[DD-PBE0 on HSE06 geometries] wurtzite AlN (P63mc), Be on Al's site next to Ca on Al's site, charge -1, spin 1/2, about C1 symmetry, nucleus: N with 1 Be at 1.80 Å and 3 Al at 1.88 to 1.89 Å, 2.62 Å from the atom with the most spin: ¹⁴N isotropic hyperfine coupling constant = 14.9 MHz, axial part b of the ¹⁴N hyperfine interaction (A∥ = a_iso + 2b) = 5.92 MHz, ¹⁴N nuclear quadrupole coupling constant = 0.55 MHz, Voronoi spin population of the atom = 0.110 electrons